[rev-vdW-DF2] monoclinic silver titanium vanadium oxide (AgTiV2O6) (space group Cm) (remark: doubtful: it includes the strain energy of another functional's geometry): energy of formation = -2.28 eV/atom
[r²SCAN] rhombohedral ordered PbS0.5Se0.5 (space group R-3m): energy of formation = -0.68 eV/atom